DFT results

Calculations on a perfect crystal of fcc Cu (pulled normal to (553) at 0 K with the lateral lattice held and no shear, in its smallest cell, which allows no slip, tension positive) with RPBE yield a normal stress (at 0% strain) of 0.0 GPa, a normal stress (at 3% strain) of 5.1 GPa, a normal stress (at 6% strain) of 9.2 GPa, a normal stress (at 9% strain) of 12.5 GPa, a normal stress (at 12% strain) of 14.9 GPa and a normal stress (at 15% strain) of 16.6 GPa.